{"formula": "cubic Rb2TeCl6 (rubidium hexachlorotellurate)", "sg": "#225", "xc": "PBE", "remark": "doubtful: it includes the strain energy of another functional's geometry", "ΔH_f [eV atom⁻¹]": -1.26, "measured": "formation enthalpy -1237 kJ/mol (single crystal, 298 K)"}
{"formula": "trigonal Si6Sn5Ge", "sg": "#157", "xc": "SevenNet-l3i5 (machine-learned potential)", "ΔH_f [eV atom⁻¹]": 0.18}
{"formula": "cubic Cu6PtPd", "sg": "#225", "xc": "WC", "remark": "doubtful: it includes the strain energy of another functional's geometry", "ΔH_f [eV atom⁻¹]": -0.11}
{"formula": "hexagonal BiTeCl (bismuth tellurochloride)", "sg": "#186", "case": "atomically thin sheet, 1-layer", "xc": "PET-OMat-S (machine-learned potential)", "remark": "doubtful: it includes the strain energy of another functional's geometry", "ΔH_f [eV atom⁻¹]": -0.68}